According to r2SCAN, LaYPt₄Ge₄ (space group No. 99) has a La 5d partial density of states at the Fermi level per eV per La atom of 0.69, a La 4f partial density of states at the Fermi level per eV per La atom of 0.10, an Y 4d partial density of states at the Fermi level per eV per Y atom of 0.71, a Pt 5d partial density of states at the Fermi level per eV per Pt atom of 0.36, a Ge 4s partial density of states at the Fermi level per eV per Ge atom of 0.075 and a Ge 4p partial density of states at the Fermi level per eV per Ge atom of 0.36.

At the r2SCAN level, Ca₂Cu₅Au₁₂ (space group No. 166) shows a Ca 3d partial density of states at the Fermi level per eV per Ca atom of 0.23, a Cu 3d partial density of states at the Fermi level per eV per Cu atom of 0.095 and an Au 5d partial density of states at the Fermi level per eV per Au atom of 0.081.

According to r2SCAN, AgZnAl₁₄ (space group No. 38) has an Ag 4d partial density of states at the Fermi level per eV per Ag atom of 0.083, a Zn 3d partial density of states at the Fermi level per eV per Zn atom of 0.016 and an Al 3p partial density of states at the Fermi level per eV per Al atom of 0.23.

At the r2SCAN level, Y₃Cu₈Zn (space group No. 160) shows an Y 4d partial density of states at the Fermi level per eV per Y atom of 1.16, a Cu 3d partial density of states at the Fermi level per eV per Cu atom of 0.17 and a Zn 3d partial density of states at the Fermi level per eV per Zn atom of 0.008.

According to r²SCAN+rVV10, Rb₃MgPa₃S₈ (space group No. 166) has a Pa 6d partial density of states at the Fermi level per eV per Pa atom of 0.70, a Pa 5f partial density of states at the Fermi level per eV per Pa atom of 1.47 and a S 3p partial density of states at the Fermi level per eV per S atom of 0.063.

According to r2SCAN, La₂TaN₃ (space group No. 15) has a La 5d partial density of states at the Fermi level per eV per La atom of 0.23, a La 4f partial density of states at the Fermi level per eV per La atom of 0.046, a Ta 5d partial density of states at the Fermi level per eV per Ta atom of 0.20 and a N 2p partial density of states at the Fermi level per eV per N atom of 0.041.

According to r2SCAN, HgPu₂O₂ (space group No. 139) has a Hg 5d partial density of states at the Fermi level per eV per Hg atom of 0.015, a Pu 6d partial density of states at the Fermi level per eV per Pu atom of 0.30, a Pu 5f partial density of states at the Fermi level per eV per Pu atom of 1.30 and an O 2p partial density of states at the Fermi level per eV per O atom of 0.042.

According to r2SCAN, Mg6IrPd2 (space group P-3m1) has an Ir 5d partial density of states at the Fermi level per eV per Ir atom of 0.45 and a Pd 4d partial density of states at the Fermi level per eV per Pd atom of 0.15.

At the r2SCAN level, Ba₂Pt₂Ga (space group No. 15) shows a Ba 5d partial density of states at the Fermi level per eV per Ba atom of 0.19, a Pt 5d partial density of states at the Fermi level per eV per Pt atom of 0.089, a Ga 4s partial density of states at the Fermi level per eV per Ga atom of 0.020 and a Ga 4p partial density of states at the Fermi level per eV per Ga atom of 0.32.

According to r2SCAN, BaPt₂GaGe (space group No. 129) has a Ba 5d partial density of states at the Fermi level per eV per Ba atom of 0.58, a Pt 5d partial density of states at the Fermi level per eV per Pt atom of 0.36, a Ga 4s partial density of states at the Fermi level per eV per Ga atom of 0.053, a Ga 4p partial density of states at the Fermi level per eV per Ga atom of 0.83, a Ge 4s partial density of states at the Fermi level per eV per Ge atom of 0.065 and a Ge 4p partial density of states at the Fermi level per eV per Ge atom of 0.56.

At the r²SCAN+rVV10 level, Tl₂Te₂Se₃ (space group No. 12) shows a Tl 6s partial density of states at the Fermi level per eV per Tl atom of 0.040, a Tl 6p partial density of states at the Fermi level per eV per Tl atom of 0.064, a Te 5s partial density of states at the Fermi level per eV per Te atom of 0.019, a Te 5p partial density of states at the Fermi level per eV per Te atom of 0.48 and a Se 4p partial density of states at the Fermi level per eV per Se atom of 0.26.

According to r2SCAN, Y3RuIn3Ge2 (space group P-62m) has an Y 4d partial density of states at the Fermi level per eV per Y atom of 0.48, a Ru 4d partial density of states at the Fermi level per eV per Ru atom of 0.28, an In 5s partial density of states at the Fermi level per eV per In atom of 0.017, an In 5p partial density of states at the Fermi level per eV per In atom of 0.13, a Ge 4s partial density of states at the Fermi level per eV per Ge atom of 0.005 and a Ge 4p partial density of states at the Fermi level per eV per Ge atom of 0.077.